First-principles data

crystal & space group & theory & S-wave velocity of the polycrystalline material [km/s] & Debye characteristic temperature from elastic data [K] \\
\hline
Zn3Se2Te & Cc & PBEsol & 2.212 & 254.7 \\
CuHg$_2$GaTe$_2$S$_2$ & No. 5 & SevenNet-0 (machine-learned potential) & 1.381 & 153.8 \\